First-principles data

Compound; Space group; System; Method; Theoretical band gap Eg [eV]
hexagonal scandium copper germanide (ScCuGe); P-62m; (10-10) face, 22.3 Å film; HSE06 hybrid DFT; 0.00